Simulation summary

With DFT (PBE), we obtain for rock-salt lanthanum phosphide (space group Fm-3m, cubic) a VRH shear modulus G of 44.73 GPa, a modulus of elasticity (Hill average) of 111.3 GPa, a c11 of 162.9 GPa, a c12 of 27.51 GPa, a c44 of 33.70 GPa and a Hill-averaged Poisson ratio of 0.244. Calculations on CHf3O8 (space group R3m, rhombohedral) with DFT (PBE) (remark: doubtful: it includes the strain energy of another functional's geometry) yield a formation energy per atom of -2.6 eV atom⁻¹.